Formula	Space group	Method	Result
MgZnSnAl<sub>2</sub>	I4mm, no. 107	LDA	density of states within about 0.2 eV of the Fermi energy 0.378 states/eV per atom
NaTiS2	P-3m1	revTPSS	E<sub>form</sub> -1.41 eV/atom